Calculations on a surface O atom (bonded to H and Si, and to Mg of the adsorbate; 0.2 Å below the adsorbate-free surface's top heavy atom) beside the adsorbed product of the step O-H* + O-Mg(C5H5)* → (O)2Mg* + CpH (earlier: MgCp2 binds at O-H and loses Cp as CpH) on a-SiO2 (4.1 OH/nm²) (coverage = 0.69/nm2) with r2SCAN+rVV10 (remark: one small patch, and a learned potential made the glass; the surface is metastable, as it has a lower form; the product may have lower forms) yield a d(O–H) of 0.96 Å, a d(O–Si) of 1.70 Å and a r(O_surf–Mg_ads) of 2.36 Å.
With r2SCAN+rVV10, we obtain for a surface O atom (bonded to H and Zr; accepting an H bond from O; 0.4 Å above the adsorbate-free surface's top heavy atom) beside intact adsorbed acetic acid on monoclinic ZrO2(-111) hydroxylated to 4.5 bridged OH groups/nm² (coverage = 0.75/nm2) (remark: at best metastable, as a reacted form is lower; a bond of the surface opens) a d(O–H) of 0.96 Å, a d(O–Zr) of 2.14 Å and a H···A distance as acceptor A in O–H···A of 1.35 Å.
Calculations on a surface O atom (bonded to H and Al, and to Al of the adsorbate; level with the adsorbate-free surface's top heavy atom) beside intact adsorbed Al(NMe2)3 on a-Al2O3 (7.2 OH/nm²) (coverage = 0.90/nm2) with r2SCAN+rVV10 (remark: one small patch, and a learned potential made the glass; the surface is metastable, as it has a lower form; at best metastable, as a reacted form is lower; a bond of the surface opens) yield a d(O–H) of 0.96 Å, a d(O–Al) of 1.83 Å and a r(O_surf–Al_ads) of 1.87 Å.
With r2SCAN+rVV10, we obtain for an O atom (in OH; bonded to H, and to Si of the surface; donating an H bond to O) of reacted H2O2 (split into 2 × OH (on Si)) on Si(100)-(2×1), with one F on each dimer atom (coverage 0.85 per nm²) (remark: other products may be lower) a d(O–H) of 0.98 Å, a length of the O-Si bond to the substrate of 1.61 Å, a d(H···O) of the donated H-bond of 1.69 Å and a height relative to the topmost heavy atom of the surface before adsorption of 0.0 Å.